compound; symmetry; case; functional; magnetization M [μ_B/atom]
C14H10Br4FeS9; #2; P = 4 GPa; HSE06+D3(BJ); 0.1